{"formula": "H on S's site in free-standing monolayer 2H-WS2", "xc": "rev-vdW-DF2", "remark": "a lower bound, as the guest's own compounds aren't counted; not checked against measurements", "E_form of the neutral defect, W-rich, H reference: H2 gas [eV]": 1.64, "E_form of the neutral defect, S-rich, H reference: H2 gas [eV]": 2.89}
{"formula": "Se-site In in free-standing 2H-WSe2 single layer", "xc": "r²SCAN+rVV10", "remark": "not checked against measurements", "formation energy of the neutral defect relative to solid In and solid Se [eV]": 3.24}
{"formula": "Mo-site Ir in free-standing 2H-MoS2 single layer", "xc": "rev-vdW-DF2", "remark": "a lower bound, as the guest's own compounds aren't counted; not checked against measurements", "ΔEf, neutral charge state, Mo-rich, Ir supplied by fcc Ir [eV]": 4.26, "ΔEf, neutral charge state, S-rich, Ir supplied by fcc Ir [eV]": 1.59}
{"formula": "free-standing monolayer 2H-MoTe2 with V replacing Mo beside a missing Te atom", "xc": "HSE06 hybrid DFT", "remark": "a hybrid suits the metal reservoir poorly; not checked against measurements", "formation energy when neutral (from bcc V, bcc Mo and solid Te) [eV]": 2.22}